DFT-r2SCAN gives P_O (2-fold site) in wolframite-type InVO4 (P2/c) (P doping level: 12.5%) a net spin magnetic moment per cell of 1 μ_B and a maximum spin magnetic moment on a single atom of 0.755 μ_B.